third intermediate in the aqueous cleavage of the Y-O bond of YCl2(H2O)-OY(OH)2(H2O) (a cluster model of Y2O3) by HF2⁻, 3 further explicit waters, etchant at 1 mol/L, a path on which the metal first binds the new group; at this point: with the bond whole and a new group other than water on the metal
functional: ωB97M-V/SMD//B3LYP-D4
Wiberg index of the scissile Y–O bond to the leaving group: 0.22
intrinsic atomic orbital (IAO) charge on the Y center: 1.25 e
intrinsic atomic orbital (IAO) charge of the departing oxygen: -0.68 e

gas-phase ion-pair formation e⁻ + RhMe(CO)3 → Rh(CO)3⁺ + CH3⁻ + e⁻
functional: B2GP-PLYP-D3(BJ)//ωB97X-D3(BJ)
remark: not checked against measurements
0 K thermochemical limit for the reaction: 10.07 eV

non-crystalline Si<sub>3</sub>N<sub>4</sub> with 4.3 surface NH<sub>2</sub> and 4.3 surface NH per square nanometer, reaction B2H6 → B2H6* (in which its B-H bond parts), cell footprint 1.16 nm²
functional: optB88-vdW//r2SCAN+rVV10
remark: not checked against measurements; its edge-sharing tetrahedra may be unusually reactive; one patch of a glass that a learned potential made; other bonds change too; the slab has a lower form
energy change of reaction from isolated reactants to adsorbed products: -1.02 eV

CH<sub>2</sub>-bridged OSG (SiCOH) with CH<sub>2</sub> at 25% of the bridging sites (modeled as Si<sub>32</sub>C<sub>16</sub>O<sub>48</sub>H<sub>32</sub>), reaction Si-O + H2 → Si-H + H-O of one molecule with one Si-O bond, at one Si–O–Si linkage of 127°, 1.63 Å breaking bond selected for a low-energy saddle point, target Si bonded to 3 O and 1 C, leaving O to 2 Si
functional: r2SCAN on r2SCAN+rVV10 geometries
remark: barely checked against measurements; the glass is a bond-switching model; probably about 0.2 eV too low, to judge by coupled cluster on molecules; the highest of 2 saddles
transition state energy E<sub>TS</sub> (referenced to the free gas and pristine glass): 2.44 eV
reaction barrier measured from the molecule's most stable state beside the bond: 2.43 eV

bare TiN(100) surface, Cl atom (bonded to Ti of the surface; one of 2 alike) of the adsorbed product of the step MoO2Cl* → MoO2* + Cl* (earlier: MoO2Cl2 dissociates at its bond to Cl), coverage 0.86 × 10¹⁴ cm⁻²
functional: r2SCAN ΔSCF on r2SCAN+rVV10 geometries
remark: not checked against measurements; the product may have lower forms
ΔBE(Cl 2p3/2) vs. Cl bonded to Mo in MoO<sub>2</sub>Cl<sub>2</sub>(g) (adsorbate-free surface work function Φ added): -5.90 eV
initial-state part of BE(Cl 2p3/2) + Φ(adsorbate-free surface) − BE(2p3/2 of Mo-bonded Cl in MoO<sub>2</sub>Cl<sub>2</sub> gas): -3.69 eV
final-state contribution to the Cl 2p3/2 core-level shift relative to Cl bonded to Mo in gas-phase MoO<sub>2</sub>Cl<sub>2</sub>, with the work function of the adsorbate-free surface added: -2.21 eV

amorphous Ga-Zn-O with Ga:Zn = 5:1, O atom (bonded to 3 Ga; 3.51 Å from the defect) at interstitial H (charge +1; as a hydroxyl; nearest metals Ga at 2.4 Å, Zn at 2.4 Å, Ga at 2.6 Å, Ga at 3.1 Å and Ga at 3.2 Å)
functional: r2SCAN
remark: not checked against measurements; a learned potential made the glass; without the cell's charged background, about 0.2 eV higher per unit of positive charge; with the core hole its sign may differ
O 1s BE shift (initial state only) vs. mean O BE of the defect-free film: 0.62 eV
O 1s binding energy shift without final-state effects, relative to the same atom in the absence of the defect: 0.09 eV

bixbyite In2O3 (Ia-3), V on In's site, C2-symmetric In site, charge +2, no free-carrier scattering, 1e20 defects/cm³
functional: r2SCAN + T-matrix and Boltzmann transport
remark: this method missed its lab check on dopants that give free carriers
mean phonon-defect scattering rate τ⁻¹ at 0.5 THz from the mass perturbation V<sub>M</sub> alone: 0.0048 ns⁻¹
mean phonon-defect scattering rate τ⁻¹ at 1 THz from the mass perturbation V<sub>M</sub> alone: 0.073 ns⁻¹
mean phonon-defect scattering rate τ⁻¹ at 1.5 THz from the mass perturbation V<sub>M</sub> alone: 0.36 ns⁻¹
mean phonon-defect scattering rate τ⁻¹ at 2 THz from the mass perturbation V<sub>M</sub> alone: 1.1 ns⁻¹
mean phonon-defect scattering rate τ⁻¹ at 3 THz from the mass perturbation V<sub>M</sub> alone: 6.0 ns⁻¹
mean phonon-defect scattering rate τ⁻¹ at 4 THz from the mass perturbation V<sub>M</sub> alone: 24 ns⁻¹

solid C6H16F4N2Si (SMILES C[N+]1(C)CC[N+](C)(C)[Si-2]1(F)(F)(F)F), P21 molecular crystal, primitive cell of 2 formula units
functional: r2SCAN+rVV10//rev-vdW-DF2
remark: the same calculation in rev-vdW-DF2 missed its lab check on differences between like compounds
static-lattice sublimation energy: 137.2 kJ/mol
molar enthalpy of sublimation at T = 298 K: 130.6 kJ/mol

heavily fluorine-doped ZnO (P63mc, 2.78% of the oxygen replaced, 1.2×10²¹ dopant atoms/cm³), without spin-orbit coupling, periodic arrangement of neutral dopant atoms, undoped bulk r2SCAN cell dimensions
functional: r2SCAN
remark: not checked against measurements
doped-to-undoped band velocity ratio at the Fermi surface, corrected for supercell band folding: 0.99
spectral weight of the band crossing E<sub>F</sub> after unfolding: 98 %
F character of the band at the Fermi surface: 0.9 %
projected weight of the undoped band on the atom to be replaced, at the Fermi surface: 1.6 %

bare Mo(110), reaction MoO2Cl2 → MoO2Cl* + Cl* at a full inhibitor layer of methoxytrimethylsilane (bound by SiMe3(OMe) → SiC4H11O* + ½ H2; 2.6 per nm²), less one molecule per cell,, 1.54 nm² cell
functional: optB88-vdW//r2SCAN+rVV10
remark: not checked against measurements
energy change of reaction from isolated reactants to adsorbed products: -5.05 eV

elementary step CH<sub>2</sub>CCHCC* → CHCCHCC* + H* at the Al/Rh-terminated (110) surface of RhAl
functional: optB88-vdW//rev-vdW-DF2
remark: the same calculation in rev-vdW-DF2 missed its lab check
intrinsic activation energy of the surface step, from the adsorbed reactant: 0.78 eV

amorphous In-Ga-Zn oxide (In:Ga:Zn = 4:2:3), O atom (bonded to 3 In and 1 Zn; 2.47 Å from the defect) at interstitial H (charge -1; as H on metal; nearest metals Ga at 1.8 Å, In at 1.8 Å, Zn at 2.5 Å, In at 2.8 Å and Ga at 2.8 Å)
functional: r2SCAN
remark: such values missed their lab check; a learned potential made the glass; usually not the lowest form at this charge
electric quadrupole coupling constant C_Q of the O-17 nucleus: 1.68 MHz
quadrupolar asymmetry parameter η<sub>Q</sub>: 0.66

gas-phase electron–RuF(OH) collision process yielding the Ru(OH)⁺ fragment ion, a neutral F atom and 2 free electrons
functional: r2SCAN-D4//ωB97X-D3(BJ)
remark: not checked against measurements
0 K thermochemical limit for the reaction: 12.93 eV

C<sub>2</sub>H<sub>6</sub> adsorbate on dimerized Si<sub>0.5</sub>Ge<sub>0.5</sub>(100), 2×1 reconstruction, every dimer atom carrying exactly one Cl, adsorbed as the whole molecule, 0.82 per square nanometre
functional: r2SCAN+rVV10
remark: not checked against measurements; one random arrangement of the alloy
adsorbate binding energy E<sub>b</sub> (more negative = stronger binding): -0.16 eV

initially clean Al(110) after adsorption of 2.2 I atoms per nm², simulation cell with a 0.90 nm² cross-section parallel to the surface
functional: RPBE//r2SCAN+rVV10
remark: r2SCAN+rVV10 missed its lab check on level shifts
E<sub>vac</sub> − E<sub>F</sub>: 4.21 eV
modification-induced work function change, ΔΦ: 0.18 eV

elementary step SiHF<sub>2</sub>* → SiF<sub>2</sub>* + H* at the Ni/Si-terminated (111) surface of NiSi
functional: harmonic transition-state theory on optB88-vdW//rev-vdW-DF2
remark: the same calculation in rev-vdW-DF2 missed its lab check on barriers
200 °C forward rate constant, log10(k/s⁻¹): 8.6
300 °C forward rate constant, log10(k/s⁻¹): 9.2
400 °C forward rate constant, log10(k/s⁻¹): 9.7
log10 of the site-normalized backward rate constant in s⁻¹ at unit coverages, 300 °C: 5.5

heavily antimony-doped ZnO (P63mc, 2.78% of the zinc replaced, 1.2×10²¹ dopant atoms/cm³), neutral impurities periodically arranged on sites of 3m symmetry, undoped crystal's r2SCAN cell dimensions, no spin-orbit interaction
functional: r2SCAN
remark: not checked against measurements; another form is close in energy, and other methods may prefer it
doping-induced valence band edge shift (aligned at the host cores): 0.041 eV
valence-band-edge spectral weight after doping: 80 %
proportion of the VBM wavefunction residing on Sb: 0.0 %
change in CBM energy due to doping, with the host atom cores as reference: 0.460 eV
remaining spectral weight at the bottom of the conduction band: 64 %
Sb character of the CBM: 12 %

Rh (Fm-3m), cleavage through a sheet of Mg on Rh sites in the (111) plane, 4.0 Mg per nm² or 1 per 4 primitive cells of the plane, neutral cell, cut between atomic planes 2.19 Å apart
functional: r2SCAN
remark: this method missed its lab check
segregation energy per Mg atom from the bulk to the relaxed fracture surface (negative for an embrittler): -0.39 eV
relative change in relaxed W<sub>sep</sub> vs. the pure crystal: -5.5 %

(10-11) twin boundary in corundum Al2O3
functional: r2SCAN
remark: a lower structure may exist
largest interstitial site radius, taken to the nearest atomic centre rather than the atom's surface: 1.96 Å

TaCl<sub>5</sub> adsorbed on the N-terminated (10-11) surface of ε-TaN
functional: rev-vdW-DF2
remark: this method missed its lab check
adsorption energy ΔE<sub>ads</sub> (exothermic negative): -4.15 eV
ΔE<sub>f</sub> (vs. Ta(s), HCl(g), H<sub>2</sub>(g)): -8.12 eV

Si–O cleavage reaction Si(OSiH<sub>3</sub>)<sub>2</sub>(CH<sub>3</sub>)–OSiH<sub>3</sub> + H2O in aqueous solution (ethylenediamine-assisted, cluster model of low-k OSG), 3 extra explicit H2O, [etchant] = 1 M, associative pathway
functional: PBE0-D3(BJ)/SMD//B3LYP-D4
remark: this method missed its lab check
activation free energy at 25 °C (largest rise from the reactants or any earlier minimum): 63.1 kJ/mol
common logarithm of the transition-state theory (TST) rate per bond per second in 1 molar etchant at 25 °C: 1.7

ionizing collision of an electron with a free BOCl<sub>2</sub> molecule producing BOCl + Cl⁺ + 2e
functional: CCSD(T)//ωB97X-D3(BJ)
remark: not checked against measurements
0 K thermochemical limit for the reaction: 13.86 eV

α-cristobalite SiO2(101) with 4.9 single silanols per nm², N atom (in C8H22HfN3; bonded to 2 C and Hf; one of 2 alike) of the adsorbed product of the step O-Hf(NEt2)3* + NH3 → O-Hf(NH2)(NEt2)2* + HNEt2 (earlier: Hf(NEt2)4 binds at O-H and loses NEt2 as HNEt2), coverage 0.61 per nm²
functional: r2SCAN on r2SCAN+rVV10 geometries
remark: the product may have lower forms
N Bader charge (ground state): -1.28 e
Bader charge of N with the core hole (hole charge included): -1.20 e
screening electrons gained by the adsorbate with the core hole (Bader count, which overstates charge transfer): 0.12
max–min spread in initial-state N 1s chemical shifts among like atoms: 0.11 eV

amorphous phase of In-Ga-Zn-O with 1:2:1 cation stoichiometry, Ga atom (bonded to 4 O; to 5 O without the defect; 3.34 Å from the defect) at interstitial H (charge +1; as a hydroxyl; nearest metals In at 2.7 Å, Ga at 2.9 Å, In at 2.9 Å, Ga at 3.2 Å and Ga at 3.3 Å)
functional: HSE06 on r2SCAN geometries
remark: such values missed their lab check; a learned potential made the glass; includes a lasting rearrangement of the glass; the sign means little, as η is near 1
⁷¹Ga quadrupolar coupling constant C_Q: 18.2 MHz

Ru(0001), with a quarter layer of O in hcp hollows (2×2), O atom (in OH; bonded to H, and to 2 Ru of the surface) of the adsorbed product of the step H2O → OH* + H* (H2O dissociates at a bond to H), coverage 0.99 per nm²
functional: r2SCAN ΔSCF on r2SCAN+rVV10 geometries
remark: the product may have lower forms
O 1s BE (vs. E<sub>F</sub>, one-point calibration to experiment): 530.77 eV

bare (001) surface of the monoclinic polymorph of WO<sub>3</sub>, ordered monolayer of the thiol C11H22S (R-SH → RS* + H*, R = undec-10-enyl, H* on a surface anion), packing density 1.84 molecules/nm², 1 per supercell
functional: rev-vdW-DF2
remark: this kind of calculation missed its lab check; protons moved, so the layer isn't quite the equation's product
molecular layer thickness, taken as the vertical distance from the uncoated surface's top atom to the layer's top atom, H not counted: 5.5 Å

gaseous chlorosilane (SiH3Cl), Cl atom (bonded to Si), isolated molecule
functional: HSE06 ΔSCF on r2SCAN+rVV10 geometries
vacuum-referenced Cl 2p3/2 core-level binding energy calibrated against one experimental peak: 206.23 eV
chemical shift ΔE<sub>b</sub> of the chlorine 2p3/2 binding energy relative to chlorine bonded to hydrogen in HCl vapour: -1.16 eV

ZrO<sub>2</sub> in space group Pca2₁ (No. 29), (101)-oriented film, -2% biaxial strain
functional: LDA
remark: not checked against measurements
calculated band-gap energy: 3.9 eV

reduced-density amorphous InGaZnO<sub>4</sub> (ρ = 5.53 g cm⁻³), In atom (with a share of the trapped electrons; neighbours O at 2.09, 2.12, 2.14 and 2.23 Å; nearest metal In at 2.77 Å; 5.63 Å from the defect) at interstitial H (charge -1; as a hydroxyl; nearest metals Zn at 2.4 Å, Zn at 2.4 Å, Ga at 2.5 Å, In at 2.9 Å and Ga at 2.9 Å)
functional: HSE06 ΔSCF on r2SCAN geometries
remark: not checked against measurements; a learned potential made the glass; metals trap two of the electrons, and in HSE06 such forms are almost never as stable as charge +1; includes a lasting rearrangement of the glass; without the cell's charged background, about 0.2 eV higher per unit of positive charge
In 3d chemical shift in binding energy, referenced to the average of all In sites in the defect-free film: -0.26 eV

nickel disilicide (Fm-3m, #225), Ge randomly substituted for Si, 4% of Si sites, equivalent to 2.9 per 100 total lattice sites, no thermal vibrations, isotropic average
functional: LDA + Kubo-Greenwood on PBEsol geometries
remark: not checked against measurements; the extrapolation to zero broadening is over 20% unsure; may be somewhat high, as the method gives the perfect crystal a resistivity too
residual electrical resistivity: 4.6 μΩ cm
residual resistivity per unit defect concentration: 1.6 μΩ cm per % of sites

wurtzite GaN co-doped with Zn (4.17% of cation sites) and Ti (4.17% of cation sites), fully relaxed, single Ga<sub>44</sub>Zn<sub>2</sub>Ti<sub>2</sub>N<sub>48</sub> SQS
functional: r2SCAN+rVV10
volume/cation: 22.74 Å3
axial ratio c/a: 1.625
mean internal coordinate u: 0.3770

the reaction CNH* → NH* + C* on Co/Si-terminated CoSi(100)
functional: rev-vdW-DF2
breaking C-N bond distance at the TS: 2.09 Å
modulus of the imaginary harmonic frequency of the transition structure on a rigid slab: 305 cm-1
Bader charge on the adsorbate in the transition state (net): -1.82 e
change in forward activation energy on including zero-point energy: -0.02 eV